| compound | case | method | remark | result |
|---|---|---|---|---|
| clean (0001) surface of β-Si3N4 | surface Si atom (bonded to 3 N, and to Cl of the adsorbate; 0.3 Å below the adsorbate-free surface's top heavy atom) beside reacted SiCl4 (split into Cl3Si (on N and Si) and Cl (on Si)), 0.67 nm⁻² coverage | r2SCAN ΔSCF on r2SCAN+rVV10 geometries | its lab check passed, but had no case like this; the surface is metastable, as it has a lower form; other products may be lower | core-level Si 2p3/2 binding energy (from the vacuum level of the adsorbate-free surface, calibrated to one measured line) 107.32 eV; core-level Si 2p3/2 binding-energy shift (relative to the substrate's own line) 0.51 eV; initial-state part of the Si 2p3/2 shift (relative to the substrate's own line) 0.57 eV; final-state (screening) part of the Si 2p3/2 shift (relative to the substrate's own line) -0.06 eV |
| OH-terminated α-cristobalite SiO2(101) bearing 4.9 single Si–OH groups per square nanometer | Si atom (in C3H10NOSi; bonded to O, N and C, and to O of the surface) of the adsorbed product of the step O-SiMe2(NMe2)* + H2O → O-SiMe(NMe2)(OH)* + CH4 (earlier: SiMe2(NMe2)2 binds at O-H and loses NMe2 as HNMe2), 0.61 nm⁻² coverage | r2SCAN ΔSCF on r2SCAN+rVV10 geometries | its lab check passed, but had no case like this; the product may have lower forms | core-level Si 2p3/2 binding energy (from the vacuum level of the adsorbate-free surface, calibrated to one measured line) 107.48 eV; core-level Si 2p3/2 binding-energy shift (relative to the substrate's own line) -1.17 eV; initial-state part of the Si 2p3/2 shift (relative to the substrate's own line) -1.05 eV; final-state (screening) part of the Si 2p3/2 shift (relative to the substrate's own line) -0.12 eV |
| Si0.5Ge0.5(100) with OH and H coadsorbed at the Si and Ge sites, respectively, of every dimer, on alternate sides of the row | surface Si atom (bonded to 3 Ge, and to O of the adsorbate; 2.8 Å below the adsorbate-free surface's top heavy atom) beside reacted H2O2 (split into O (on Si), OH (on Si) and H2O (with OH from the slab, with no bond to the surface)), 0.82 nm⁻² coverage | HSE06 ΔSCF on r2SCAN+rVV10 geometries | one random arrangement of the alloy; other products may be lower | core-level Si 2p3/2 binding energy (from the vacuum level of the adsorbate-free surface, calibrated to one measured line) 104.62 eV; core-level Si 2p3/2 binding-energy shift (relative to the substrate's own line) 0.89 eV |
| pristine p(2×2)-reconstructed Ge(100) with buckled dimers | Si atom (in Cl3Si; bonded to 3 Cl, and to Ge of the surface) of reacted SiCl4 (split into Cl3Si (on Ge) and Cl (on Ge)), 0.78 nm⁻² coverage | r2SCAN ΔSCF on r2SCAN+rVV10 geometries | its lab check passed, but had no case like this; other products may be lower | core-level Si 2p3/2 binding energy (from the vacuum level of the adsorbate-free surface, calibrated to one measured line) 107.08 eV |